Calculated properties

- clean molybdenum (110) surface, reaction Mo(CO)6 → Mo(CO)5* + CO* at a full inhibitor layer of pyridine (bound by pyridine → C5H4N* + ½ H2; 4.6 per nm²), less one molecule per cell,, surface cell area 1.54 nm²: r²SCAN+rVV10 transition-state Mo-C distance of the reacting pairs, shorter of the two 2.04 angstrom, larger reactive Mo-C separation at the transition state 2.78 angstrom, transition-state Mo–Mo separation at the reaction centre 2.88 angstrom
- α-quartz silicon(IV) oxide (space group #154), complex formed by Sn incorporated on the Si sublattice and a Si vacancy, q = 0: r²SCAN Bader charge of one O atom 1.2 Å from the defect center -0.10 e, Bader charge of one O atom 1.9 Å from the defect center (lower value of the 2 types at that distance) -1.40 e, Bader charge of one O atom 1.9 Å from the defect center (higher value of the 2 types at that distance) -0.77 e, Bader charge of one O atom 2.0 Å from the defect center -0.75 e, Bader charge of one O atom 2.7 Å from the defect center -1.44 e, Bader charge of one O atom 3.0 Å from the defect center -1.43 e